Calculated properties

- Mg$_{14}$NiGa intermetallic (Amm2): r²SCAN real part of the dielectric function at 633 nm -32, imaginary dielectric function ε$_2$(633 nm) 19